Simulation summary

* PbFe2PaO8 (I-4m2): r2SCAN+U 6d orbital population per Pa atom (occupied states) 1.5, centroid of the occupied Pa 6d PDOS (EF = 0) -3.51 eV, 5f orbital population per Pa atom (occupied states) 1.4, centroid of the occupied Pa 5f PDOS (EF = 0) -2.25 eV, 2p orbital population per O atom (occupied states) 4.8, centroid of the occupied O 2p PDOS (EF = 0) -2.43 eV
* Cs7Mg6F19 (C2/m): DFT-r2SCAN 5p orbital population per Cs atom (occupied states) 5.9, band center ε_5p − E_VBM of occupied Cs states -4.45 eV, 2p orbital population per F atom (occupied states) 5.8, band center ε_2p − E_VBM of occupied F states -1.10 eV
* Hf3Ga3Al (Cmcm): DFT-r2SCAN 5d orbital population per Hf atom (occupied states) 3.0, centroid of the occupied Hf 5d PDOS (EF = 0) -1.85 eV, 4s orbital population per Ga atom (occupied states) 1.0, centroid of the occupied Ga 4s PDOS (EF = 0) -7.11 eV, 4p orbital population per Ga atom (occupied states) 2.4, centroid of the occupied Ga 4p PDOS (EF = 0) -3.03 eV
* La3PdPt2Sn3 (P-62m): DFT-r2SCAN 5d orbital population per La atom (occupied states) 2.1, centroid of the occupied La 5d PDOS (EF = 0) -2.84 eV, 4f orbital population per La atom (occupied states) 0.2, centroid of the occupied La 4f PDOS (EF = 0) -2.23 eV, 4d orbital population per Pd atom (occupied states) 9.2, centroid of the occupied Pd 4d PDOS (EF = 0) -3.71 eV